Calculated properties

According to PBEsol, AgPt (No. 164) has a ΔH_f of 0.01 eV atom⁻¹. At the r²SCAN level, Cs5K3S2Se2 (Cm) shows a ΔH_f of -1.24 eV atom⁻¹. At the MS0 level, ZrSn2SiO8 (Cmm2) (remark: doubtful: it includes the strain energy of another functional's geometry) shows a ΔH_f of -2.43 eV atom⁻¹. At the BEEF-vdW level, WVN (No. 74) shows a ΔH_f of -0.46 eV atom⁻¹. According to PBEsol, ScYLi2Se3S (No. 6) has a ΔH_f of -1.71 eV atom⁻¹. At the RPA@r²SCAN level, LaAuSe2 (C2/m) shows a ΔH_f of -1.26 eV atom⁻¹. According to r²SCAN-L, AlWS4 (No. 65) has a ΔH_f of -0.69 eV atom⁻¹. According to PBEsol+D3(BJ), Al2Ga2InSb5 (No. 119) has a ΔH_f of -0.01 eV atom⁻¹.